1. Ag1 Cu1 In1 Sc1 (space group F-43m): DFT (r2SCAN) average volume per atom 17.7 Å^3/atom